Compound, Symmetry, Case, Method, Remark, Axial hyperfine parameter b for ¹⁸³W (with A∥ = a + 2b) [MHz]
indium gallium zinc oxide, #10, "W at the In position next to a missing Zn atom, Ga and Zn ordered in rows, charge 0, spin 1/2, on the In site with 6 O at a mean 2.19 Å, about C1 symmetry, nucleus: W with 7 O at 1.87 to 2.60 Å, part of the defect and with the most spin", DD-PBE0 on HSE06 geometries, "transition-metal guests' couplings missed their lab check; sensitive to the k-mesh; the orbital term is left out, and may be large; the isotropic part lacks core polarization", -33.8
cubic diamond (carbon), -, "substitutional W impurity, charge +1, spin 1/2, about D2d symmetry, nucleus: W with 12 C at 1.86 to 2.60 Å, part of the defect and with the most spin", r²SCAN on HSE06 geometries, "transition-metal guests' couplings missed their lab check; the orbital term is left out, and may be large; the isotropic part lacks core polarization; in a test radical the isotropic part was over 25% off the all-electron value", -22.4